Relaxed structures from a DFT study of Ca on Al's site next to interstitial Cu in Al2O3 (R-3c)

They can include metastable forms, forms that only their symmetry keeps from distorting, and reference structures, such as a clean host or a free molecule. Many lattices were held, and may come from another functional. Learned potentials proposed many of the starting structures, and made any amorphous part.

A supercell with the defect (75 Al, 1 Ca, 1 Cu and 114 O atoms, charge -1, net moment 1 μB), relaxed in HSE06:
191
Lattice="4.7596 10.9917 -4.3321 7.1393 -9.6178 -4.3321 -11.8989 -1.374 -4.3321" pbc="T T T"
Al -2.378 1.373 -11.184
Al 0.035 -0.012 -11.062
Al -0.005 -2.75 -10.592
Al 2.39 1.363 -10.585
O 4.04 -1.284 -9.752
O 1.555 -0.067 -9.762
O 6.173 -0.041 -9.759
O 8.615 0.93 -9.792
O -3.097 5.5 -9.762
O -3.098 -5.392 -9.744
O -0.921 -4.126 -9.746
O -3.113 -2.91 -9.739
O 1.649 -2.87 -9.748
O -0.713 -1.274 -9.729
O -3.479 -0.276 -9.728
O -0.4 1.243 -9.728
O 4.038 1.258 -9.749
O 1.699 2.878 -9.739
O -3.255 3.151 -9.728
O -0.918 4.138 -9.729
Cu -2.379 1.372 -9.04
Al -4.758 -5.501 -8.908
Al 0.005 -5.486 -8.903
Al -2.378 -1.428 -8.914
Al 2.412 -1.4 -8.908
Al 7.14 -1.398 -8.909
Al 4.764 2.749 -8.908
Al -4.803 2.773 -8.914
Al 0.047 2.773 -8.914
Al -2.372 6.908 -8.908
Al -4.709 -8.243 -8.44
Al -2.385 -4.137 -8.426
Al 2.363 -4.109 -8.439
Al -4.787 -0.061 -8.425
Al 0.068 0.003 -8.426
Al 4.76 -0.008 -8.428
Al 9.498 -0.045 -8.44
Al 2.397 4.122 -8.426
Al -2.415 4.176 -8.425
Al -4.751 8.245 -8.428
O -6.368 -8.236 -7.659
O 10.334 1.39 -7.659
O 7.939 2.722 -7.659
O -3.779 -9.617 -7.581
O -1.616 -8.353 -7.571
O -4.014 -6.755 -7.576
O 0.722 -6.741 -7.592
O -6.211 -5.481 -7.585
O -1.461 -5.497 -7.579
O 3.288 -5.461 -7.639
O -4.029 -4.241 -7.579
O 0.713 -4.218 -7.591
O 5.483 -4.231 -7.586
O 7.857 -2.667 -7.571
O -6.418 -2.644 -7.577
O -1.654 -2.64 -7.58
O 3.104 -2.635 -7.589
O 0.931 -1.378 -7.573
O 5.671 -1.393 -7.597
O 10.44 -1.39 -7.576
O 7.843 -0.162 -7.581
O -6.415 -0.117 -7.573
O 3.121 -0.118 -7.577
O 5.474 1.48 -7.586
O 3.31 2.75 -7.579
O -6.215 2.752 -7.58
O 0.735 4.007 -7.58
O 5.479 4.02 -7.576
O -6.414 5.61 -7.579
O -1.65 5.614 -7.574
O 3.113 5.602 -7.579
O 0.918 6.845 -7.591
O -3.836 6.88 -7.577
O -6.397 8.12 -7.586
O -1.648 8.124 -7.589
O -4.007 9.727 -7.597
O -3.842 -1.396 -7.527
O -1.627 -0.11 -7.541
O -4.037 1.464 -7.541
O 0.752 1.489 -7.527
O -1.469 2.764 -7.541
O -4.044 4.025 -7.526
Al -2.369 -6.881 -6.735
Al -7.145 -6.837 -6.73
Al 2.342 -6.795 -6.742
Al -4.768 -2.764 -6.735
Al 9.508 -2.752 -6.735
Al -0.003 -2.739 -6.738
Al 4.751 -2.726 -6.739
Al 7.116 1.35 -6.73
Al -7.127 1.372 -6.738
Al 2.4 1.371 -6.735
Al -4.766 5.512 -6.735
Al -0.004 5.486 -6.738
Al 4.766 5.508 -6.735
Al -2.393 9.596 -6.739
Al -2.378 1.373 -6.616
Al 2.308 -9.662 -6.265
Al -4.754 -5.502 -6.26
Al -0.043 -5.47 -6.257
Al 4.761 -5.412 -6.265
Al -7.133 -1.369 -6.264
Al 2.374 -1.374 -6.263
Al 7.129 -1.377 -6.253
Al -9.472 2.773 -6.257
Al 4.764 2.753 -6.26
Al 2.381 6.816 -6.257
Al -2.375 6.862 -6.263
Al 7.146 6.881 -6.253
Al -2.392 -1.389 -6.249
Al 0.021 2.742 -6.249
Al -4.763 2.766 -6.249
O 3.641 -6.552 -5.46
O 1.632 -8.12 -5.443
O -0.919 -6.86 -5.412
O -3.104 -5.608 -5.414
O 6.434 -5.597 -5.443
O 1.536 -5.544 -5.402
O -5.477 -4.01 -5.415
O -0.756 -3.985 -5.423
O 4.021 -3.952 -5.427
O -3.302 -2.763 -5.413
O 6.213 -2.752 -5.417
O -8.045 -2.732 -5.42
O 1.44 -2.736 -5.418
O -10.189 -1.506 -5.427
O -5.497 -1.493 -5.423
O -0.739 -1.467 -5.396
O 4.011 -1.483 -5.42
O -7.845 0.121 -5.418
O -3.098 0.109 -5.375
O 1.664 0.105 -5.423
O 6.307 0.061 -5.429
O -10.325 1.441 -5.402
O -5.657 1.374 -5.396
O -0.924 1.381 -5.375
O 3.833 1.381 -5.416
O -7.829 2.648 -5.423
O -3.112 2.628 -5.375
O 1.666 2.64 -5.413
O 6.396 2.629 -5.397
O -5.497 4.241 -5.413
O -0.738 4.211 -5.396
O 4.03 4.235 -5.414
O -3.301 5.507 -5.423
O 1.452 5.456 -5.423
O 6.179 5.525 -5.406
O -0.728 6.734 -5.419
O 4.023 6.753 -5.412
O 1.656 8.221 -5.402
O 6.412 8.361 -5.417
O 3.838 9.593 -5.443
Ca 4.761 -8.245 -5.218
Al -2.389 -4.125 -4.571
Al 2.362 -4.11 -4.577
Al -9.497 0.009 -4.577
Al -4.763 -0.029 -4.57
Al 0.028 0.009 -4.57
Al 4.725 -0.015 -4.576
Al -2.4 4.139 -4.569
Al 2.389 4.113 -4.571
Al 4.758 8.244 -4.576
Al 2.355 -6.829 -4.108
Al -4.76 -2.772 -4.107
Al -0.011 -2.745 -4.092
Al 4.756 -2.744 -4.096
Al -7.127 1.382 -4.092
Al -2.378 1.373 -4.053
Al 2.403 1.382 -4.107
Al 0.004 5.482 -4.092
Al 4.752 5.508 -4.093
O -1.661 -2.877 -3.26
O 3.101 -2.84 -3.265
O -4.053 -1.295 -3.307
O 0.737 -1.259 -3.254
O -6.215 -0.009 -3.254
O 3.308 0.004 -3.257
O 0.77 1.256 -3.307
O 3.134 2.865 -3.259
O 0.944 4.119 -3.26
O 3.081 -5.337 -3.249
O 0.904 -4.097 -3.238
O -1.477 0.022 -3.166
O -3.998 1.268 -3.166
O -1.658 2.829 -3.166
O 3.113 5.387 -3.247
Al -2.424 -1.447 -2.409
Al 2.407 -1.378 -2.407
Al 0.087 2.743 -2.409
Al 0.076 -0.043 -1.933
O -0.352 1.497 -1.128
